transition-state theory on rev-vdW-DF2//r²SCAN+rVV10 predicts that the reaction O-La(C5H5)2* + O3 → O-La(C5H5)(C5H5O3)* (oxidant's insertion; following O-H* + LaCp3 → O-La(C5H5)2* + CpH; the grafted La is bonded to two O and two OH of the surface) on hydroxylated α-cristobalite SiO₂(101) with 4.9 single silanols per nm² (1.63 nm² slab cell) (remark: not checked against measurements; one determinant describes ozone poorly; other bonds change too; this method's largest rise lies between other states) has a log10(rate/s⁻¹) per free site from the gas at 1 Torr, 100 °C of 4.2, a log10(rate/s⁻¹) per free site from the gas at 1 Torr, 200 °C of 3.5, a log10(rate/s⁻¹) per free site from the gas at 1 Torr, 300 °C of 3.2 and a log10(rate/s⁻¹) per free site from the gas at 1 Torr, 400 °C of 2.9.